{"compound": "chalcopyrite copper indium diselenide", "method": "LAK", "calculated excess of the least direct gap over the band gap in LAK [eV]": 0.00}